At the r2SCAN shifted to the HSE06 gap level, Na2Ca3PuO6 (sodium calcium plutonium oxide) (C2/m, No. 12) shows a refractive index n (λ → ∞) of 1.82, an optical permittivity ε_opt of 3.30, a real refractive index (589 nm) of 1.84, a Δn(λ → ∞) of 0.071, a birefringence (λ = 589 nm) of 0.080 and an Abbe coefficient of 41.
According to r2SCAN+U+rVV10 shifted to the HSE06 gap, NaCaMnBr5 (sodium calcium manganese bromide) (C2/c, No. 15) has a refractive index n (λ → ∞) of 1.75, an optical permittivity ε_opt of 3.05, a real refractive index (589 nm) of 1.78, a Δn(λ → ∞) of 0.010, a birefringence (λ = 589 nm) of 0.010 and an Abbe coefficient of 31.
At the r2SCAN+rVV10 shifted to the HSE06 gap level, LiSc2Br6 (lithium scandium bromide) (C2/c, No. 15) shows a refractive index n (λ → ∞) of 2.13, an optical permittivity ε_opt of 4.52, a real refractive index (589 nm) of 2.64, a Δn(λ → ∞) of 0.415, a birefringence (λ = 589 nm) of 2.363 and a photon energy at which the direct absorption coefficient reaches 1 μm⁻¹ of 1.65 eV.
At the r2SCAN+rVV10 shifted to the HSE06 gap level, BrClHg2Se (C2/m, No. 12) shows a refractive index n (λ → ∞) of 2.32, an optical permittivity ε_opt of 5.40, a real refractive index (589 nm) of 2.53, a Δn(λ → ∞) of 0.252, a birefringence (λ = 589 nm) of 0.435 and a photon energy at which the direct absorption coefficient reaches 1 μm⁻¹ of 2.53 eV.